{"compound": "Cu3Pd12Nb", "space_group": "P4/mmm", "method": "DFT-r2SCAN", "plasma frequency [eV]": 3.44, "rms Fermi velocity [×10⁵ m/s]": 2.89, "resistivity times mean free path [×10⁻¹⁶ Ω m²]": 15.0, "lowest plasma frequency [eV]": 2.33, "highest plasma frequency [eV]": 3.88, "resistivity times mean free path along best axis [×10⁻¹⁶ Ω m²]": 12.0}
{"compound": "Al2WV5", "space_group": "P-4m2", "method": "DFT-r2SCAN", "plasma frequency [eV]": 2.91, "rms Fermi velocity [×10⁵ m/s]": 2.07, "resistivity times mean free path [×10⁻¹⁶ Ω m²]": 12.9, "lowest plasma frequency [eV]": 2.48, "highest plasma frequency [eV]": 3.11, "resistivity times mean free path along best axis [×10⁻¹⁶ Ω m²]": 11.8}
{"compound": "CoHo6Te2", "space_group": "P-62m", "method": "r2SCAN+rVV10", "plasma frequency [eV]": 2.13, "rms Fermi velocity [×10⁵ m/s]": 2.25, "resistivity times mean free path [×10⁻¹⁶ Ω m²]": 28.1, "lowest plasma frequency [eV]": 1.52, "highest plasma frequency [eV]": 3.00, "resistivity times mean free path along best axis [×10⁻¹⁶ Ω m²]": 16.6}
{"compound": "WTi2", "space_group": "P2_1/m", "method": "DFT-r2SCAN", "plasma frequency [eV]": 2.52, "rms Fermi velocity [×10⁵ m/s]": 1.83, "resistivity times mean free path [×10⁻¹⁶ Ω m²]": 16.1, "lowest plasma frequency [eV]": 2.45, "highest plasma frequency [eV]": 2.57, "resistivity times mean free path along best axis [×10⁻¹⁶ Ω m²]": 15.4}
{"compound": "Zn3AuMg4", "space_group": "R-3m", "method": "DFT-r2SCAN", "plasma frequency [eV]": 8.09, "rms Fermi velocity [×10⁵ m/s]": 12.4, "resistivity times mean free path [×10⁻¹⁶ Ω m²]": 9.65, "lowest plasma frequency [eV]": 7.81, "highest plasma frequency [eV]": 8.22, "resistivity times mean free path along best axis [×10⁻¹⁶ Ω m²]": 9.30}
{"compound": "Pt2Te", "space_group": "Cmcm", "method": "r2SCAN+rVV10", "plasma frequency [eV]": 3.66, "rms Fermi velocity [×10⁵ m/s]": 4.14, "resistivity times mean free path [×10⁻¹⁶ Ω m²]": 17.1, "lowest plasma frequency [eV]": 2.88, "highest plasma frequency [eV]": 4.26, "resistivity times mean free path along best axis [×10⁻¹⁶ Ω m²]": 12.6}
{"compound": "Y2NS", "space_group": "R-3m", "method": "DFT-r2SCAN", "plasma frequency [eV]": 4.49, "rms Fermi velocity [×10⁵ m/s]": 6.64, "resistivity times mean free path [×10⁻¹⁶ Ω m²]": 16.8, "lowest plasma frequency [eV]": 3.97, "highest plasma frequency [eV]": 4.73, "resistivity times mean free path along best axis [×10⁻¹⁶ Ω m²]": 15.4}
{"compound": "InZnRh4Sc2", "space_group": "P4/mmm", "method": "DFT-r2SCAN", "plasma frequency [eV]": 4.33, "rms Fermi velocity [×10⁵ m/s]": 5.80, "resistivity times mean free path [×10⁻¹⁶ Ω m²]": 16.1, "lowest plasma frequency [eV]": 4.31, "highest plasma frequency [eV]": 4.36, "resistivity times mean free path along best axis [×10⁻¹⁶ Ω m²]": 15.9}
{"compound": "ZnMn2Sc6", "space_group": "Immm", "method": "DFT-r2SCAN", "plasma frequency [eV]": 1.40, "rms Fermi velocity [×10⁵ m/s]": 1.32, "resistivity times mean free path [×10⁻¹⁶ Ω m²]": 36.7, "lowest plasma frequency [eV]": 1.27, "highest plasma frequency [eV]": 1.52, "resistivity times mean free path along best axis [×10⁻¹⁶ Ω m²]": 32.0}
{"compound": "Ga2PdHf", "space_group": "P4/mmm", "method": "DFT-r2SCAN", "plasma frequency [eV]": 5.86, "rms Fermi velocity [×10⁵ m/s]": 7.27, "resistivity times mean free path [×10⁻¹⁶ Ω m²]": 10.7, "lowest plasma frequency [eV]": 5.40, "highest plasma frequency [eV]": 6.07, "resistivity times mean free path along best axis [×10⁻¹⁶ Ω m²]": 10.1}
{"compound": "Zn9Pd2Mg3", "space_group": "Immm", "method": "DFT-r2SCAN", "plasma frequency [eV]": 5.86, "rms Fermi velocity [×10⁵ m/s]": 8.03, "resistivity times mean free path [×10⁻¹⁶ Ω m²]": 12.6, "lowest plasma frequency [eV]": 5.03, "highest plasma frequency [eV]": 6.75, "resistivity times mean free path along best axis [×10⁻¹⁶ Ω m²]": 10.1}
{"compound": "ZrPu2Li3S6", "space_group": "C2/m", "method": "DFT-r2SCAN", "plasma frequency [eV]": 0.65, "rms Fermi velocity [×10⁵ m/s]": 0.96, "resistivity times mean free path [×10⁻¹⁶ Ω m²]": 139, "lowest plasma frequency [eV]": 0.44, "highest plasma frequency [eV]": 0.74, "resistivity times mean free path along best axis [×10⁻¹⁶ Ω m²]": 110}
{"compound": "Bi2AuBa", "space_group": "Cmcm", "method": "r2SCAN+rVV10", "plasma frequency [eV]": 4.39, "rms Fermi velocity [×10⁵ m/s]": 7.93, "resistivity times mean free path [×10⁻¹⁶ Ω m²]": 21.7, "lowest plasma frequency [eV]": 1.80, "highest plasma frequency [eV]": 5.94, "resistivity times mean free path along best axis [×10⁻¹⁶ Ω m²]": 12.8}
{"compound": "AgPd9Ti2", "space_group": "P4/mmm", "method": "DFT-r2SCAN", "plasma frequency [eV]": 3.83, "rms Fermi velocity [×10⁵ m/s]": 3.99, "resistivity times mean free path [×10⁻¹⁶ Ω m²]": 15.8, "lowest plasma frequency [eV]": 2.30, "highest plasma frequency [eV]": 4.39, "resistivity times mean free path along best axis [×10⁻¹⁶ Ω m²]": 12.8}
{"compound": "BaCoRuAs2", "space_group": "I-4m2", "method": "DFT-r2SCAN", "plasma frequency [eV]": 3.20, "rms Fermi velocity [×10⁵ m/s]": 4.21, "resistivity times mean free path [×10⁻¹⁶ Ω m²]": 22.0, "lowest plasma frequency [eV]": 2.30, "highest plasma frequency [eV]": 3.57, "resistivity times mean free path along best axis [×10⁻¹⁶ Ω m²]": 17.8}
{"compound": "AuYSb", "space_group": "P6_3/mmc", "method": "DFT-r2SCAN", "plasma frequency [eV]": 0.68, "rms Fermi velocity [×10⁵ m/s]": 3.60, "resistivity times mean free path [×10⁻¹⁶ Ω m²]": 436, "lowest plasma frequency [eV]": 0.60, "highest plasma frequency [eV]": 0.71, "resistivity times mean free path along best axis [×10⁻¹⁶ Ω m²]": 404}
{"compound": "NiPaBN", "space_group": "P4/nmm", "method": "DFT-r2SCAN", "plasma frequency [eV]": 2.62, "rms Fermi velocity [×10⁵ m/s]": 3.16, "resistivity times mean free path [×10⁻¹⁶ Ω m²]": 24.0, "lowest plasma frequency [eV]": 0.76, "highest plasma frequency [eV]": 3.16, "resistivity times mean free path along best axis [×10⁻¹⁶ Ω m²]": 16.6}
{"compound": "U3Tl2S8", "space_group": "C2/m", "method": "r2SCAN+rVV10", "plasma frequency [eV]": 0.32, "rms Fermi velocity [×10⁵ m/s]": 1.46, "resistivity times mean free path [×10⁻¹⁶ Ω m²]": 774, "lowest plasma frequency [eV]": 0.05, "highest plasma frequency [eV]": 0.54, "resistivity times mean free path along best axis [×10⁻¹⁶ Ω m²]": 277}
{"compound": "SrCaPd4", "space_group": "F-43m", "method": "DFT-r2SCAN", "plasma frequency [eV]": 3.16, "rms Fermi velocity [×10⁵ m/s]": 4.11, "resistivity times mean free path [×10⁻¹⁶ Ω m²]": 23.5}
{"compound": "GaCuAg2Se4", "space_group": "I-4", "method": "DFT-r2SCAN", "plasma frequency [eV]": 2.87, "rms Fermi velocity [×10⁵ m/s]": 2.85, "resistivity times mean free path [×10⁻¹⁶ Ω m²]": 20.4, "lowest plasma frequency [eV]": 2.84, "highest plasma frequency [eV]": 2.88, "resistivity times mean free path along best axis [×10⁻¹⁶ Ω m²]": 19.6}
{"compound": "NbRh2Zn", "space_group": "Pmmn", "method": "DFT-r2SCAN", "plasma frequency [eV]": 4.22, "rms Fermi velocity [×10⁵ m/s]": 4.16, "resistivity times mean free path [×10⁻¹⁶ Ω m²]": 12.5, "lowest plasma frequency [eV]": 3.27, "highest plasma frequency [eV]": 5.18, "resistivity times mean free path along best axis [×10⁻¹⁶ Ω m²]": 8.29}
{"compound": "CoRuGa2", "space_group": "P4/mmm", "method": "DFT-r2SCAN", "plasma frequency [eV]": 4.39, "rms Fermi velocity [×10⁵ m/s]": 4.69, "resistivity times mean free path [×10⁻¹⁶ Ω m²]": 12.9, "lowest plasma frequency [eV]": 3.85, "highest plasma frequency [eV]": 4.64, "resistivity times mean free path along best axis [×10⁻¹⁶ Ω m²]": 11.3}
{"compound": "NiP4", "space_group": "C2/m", "method": "DFT-r2SCAN", "plasma frequency [eV]": 5.16, "rms Fermi velocity [×10⁵ m/s]": 5.53, "resistivity times mean free path [×10⁻¹⁶ Ω m²]": 10.9, "lowest plasma frequency [eV]": 4.08, "highest plasma frequency [eV]": 5.66, "resistivity times mean free path along best axis [×10⁻¹⁶ Ω m²]": 9.32}
{"compound": "Al8Sr", "space_group": "I4/mmm", "method": "DFT-r2SCAN", "plasma frequency [eV]": 6.48, "rms Fermi velocity [×10⁵ m/s]": 9.14, "resistivity times mean free path [×10⁻¹⁶ Ω m²]": 11.4, "lowest plasma frequency [eV]": 6.28, "highest plasma frequency [eV]": 6.87, "resistivity times mean free path along best axis [×10⁻¹⁶ Ω m²]": 10.5}
{"compound": "Al3RuY8", "space_group": "P6_3mc", "method": "DFT-r2SCAN", "plasma frequency [eV]": 1.30, "rms Fermi velocity [×10⁵ m/s]": 1.43, "resistivity times mean free path [×10⁻¹⁶ Ω m²]": 45.2, "lowest plasma frequency [eV]": 1.27, "highest plasma frequency [eV]": 1.32, "resistivity times mean free path along best axis [×10⁻¹⁶ Ω m²]": 45.1}
{"compound": "Ga5RhTi", "space_group": "P4/mmm", "method": "DFT-r2SCAN", "plasma frequency [eV]": 5.25, "rms Fermi velocity [×10⁵ m/s]": 7.06, "resistivity times mean free path [×10⁻¹⁶ Ω m²]": 13.0, "lowest plasma frequency [eV]": 4.04, "highest plasma frequency [eV]": 5.76, "resistivity times mean free path along best axis [×10⁻¹⁶ Ω m²]": 10.9}
{"compound": "In5IrPr", "space_group": "P4/mmm", "method": "DFT-r2SCAN", "plasma frequency [eV]": 4.78, "rms Fermi velocity [×10⁵ m/s]": 8.71, "resistivity times mean free path [×10⁻¹⁶ Ω m²]": 19.3, "lowest plasma frequency [eV]": 4.11, "highest plasma frequency [eV]": 5.08, "resistivity times mean free path along best axis [×10⁻¹⁶ Ω m²]": 17.1}
{"compound": "Zn8CuPd2", "space_group": "P-1", "method": "DFT-r2SCAN", "plasma frequency [eV]": 7.30, "rms Fermi velocity [×10⁵ m/s]": 10.6, "resistivity times mean free path [×10⁻¹⁶ Ω m²]": 10.3, "lowest plasma frequency [eV]": 6.73, "highest plasma frequency [eV]": 7.79, "resistivity times mean free path along best axis [×10⁻¹⁶ Ω m²]": 8.94}
{"compound": "GaFeTa", "space_group": "Imma", "method": "DFT-r2SCAN", "plasma frequency [eV]": 3.56, "rms Fermi velocity [×10⁵ m/s]": 3.97, "resistivity times mean free path [×10⁻¹⁶ Ω m²]": 16.4, "lowest plasma frequency [eV]": 3.27, "highest plasma frequency [eV]": 3.76, "resistivity times mean free path along best axis [×10⁻¹⁶ Ω m²]": 14.8}
{"compound": "Ga3Zr2Hf3", "space_group": "P6_3/mcm", "method": "DFT-r2SCAN", "plasma frequency [eV]": 2.30, "rms Fermi velocity [×10⁵ m/s]": 2.60, "resistivity times mean free path [×10⁻¹⁶ Ω m²]": 26.3, "lowest plasma frequency [eV]": 1.98, "highest plasma frequency [eV]": 2.83, "resistivity times mean free path along best axis [×10⁻¹⁶ Ω m²]": 18.0}
{"compound": "YCa4Se5", "space_group": "I4/mmm", "method": "r2SCAN+rVV10", "plasma frequency [eV]": 2.59, "rms Fermi velocity [×10⁵ m/s]": 6.26, "resistivity times mean free path [×10⁻¹⁶ Ω m²]": 48.7, "lowest plasma frequency [eV]": 0.87, "highest plasma frequency [eV]": 3.11, "resistivity times mean free path along best axis [×10⁻¹⁶ Ω m²]": 34.3}
{"compound": "Pd4Ca3Sr2", "space_group": "P2_1/c", "method": "DFT-r2SCAN", "plasma frequency [eV]": 2.52, "rms Fermi velocity [×10⁵ m/s]": 4.10, "resistivity times mean free path [×10⁻¹⁶ Ω m²]": 33.7, "lowest plasma frequency [eV]": 2.40, "highest plasma frequency [eV]": 2.57, "resistivity times mean free path along best axis [×10⁻¹⁶ Ω m²]": 31.4}